Simulation summary

compound	space group	system	method	remark	¹⁷O A$_{iso}$ [MHz]	electron–nuclear dipolar coupling constant T for ¹⁷O (A∥ = A$_{iso}$ + 2T) [MHz]	¹⁷O quadrupole coupling constant [MHz]	quadrupolar asymmetry parameter η$_Q$	net unpaired spin inside the atomic Voronoi polyhedron [electrons]	integrated s spin density inside the atomic PAW sphere [electrons]
alpha-quartz SiO2	P3221	N on O's site next to interstitial Cu, charge +1, spin 1/2, about C1 symmetry, nucleus: O with 2 Si at 1.67 to 1.68 Å and 1 Cu at 1.93 Å, 1.93 Å from the atom with the most spin	HSE06 hybrid DFT	-	-12.6	-3.89	5.03	0.75	0.017	0.001
baddeleyite-type HfO$_2$	-	oxygen-site arsenic, charge 0, spin 1/2, on the O site with 3 Hf at a mean 2.08 Å, about C1 symmetry, nucleus: O with 3 Hf at 2.02 to 2.27 Å, 2.64 Å from the atom with the most spin	HSE06 hybrid DFT	this charge is never the stable one	-19.9	-11.0	0.81	0.53	0.070	0.003